Calculations on SnIn<sub>2</sub>Cd<sub>2</sub>Sr<sub>8</sub>Si<sub>3</sub> (No. 42) with r²SCAN yield a mean nearest-neighbour (NN) distance of tin for a coordination number of 2 of 2.909 Å.